DFT results

Crystal; Symmetry; experimental value; Functional; Total (electronic + ionic) dielectric constant
HfSnO4; No. 13; -; PBE0; 15.6
Ca3Ga3TaSi2O14; No. 150; static permittivity = 24.6 (langasite type, single crystal, along c, 290 K); r²SCAN; 22.8
pseudowollastonite-type SrGeO3; -; SrGeO3 (perovskite, Pm-3m): static permittivity = 100 (approximate, powder compact, capacitance at 100 kHz, decompressed high-pressure phase, far-IR reflectivity and capacitance); r²SCAN; 8.0
Y2MoO6; C2/c; -; r²SCAN; 17.5
Bi3ScO6; R-3; -; HSE06; 29.3
HfZr3O8; No. 121; -; HSE06; 55.8
MgIn2O4; No. 74; -; r²SCAN; 10.1
thortveitite (Sc2Si2O7); C2/m; -; r²SCAN; 9.8